First-principles data

crystal  space group  system  lab value  functional  result
orthorhombic Ni-Cu-Sn compound Ni3Cu3Sn2  Pmm2  -  -  PBEsol  formation energy -0.1 eV per atom
ferroelectric LiNbO3  R3c  +2.4% biaxial strain in the (10-10) plane  unstrained LiNbO3 (R3c): band gap 4.0 eV (approximate value)  HSE06@PBE  computed band gap 5.3 eV